Computed values

* ordered Hg$_{0.5}$Zn$_{0.5}$F$_{2}$, slab cut parallel to the (100) plane, about 10 Å thick ({110} on the underlying tetragonal axes), with Br for the outermost F: WC WF 5.5 eV
* CdO, (001) film, about 12 Å thick: GGA-PBEsol (remark: doubtful) WF 5.0 eV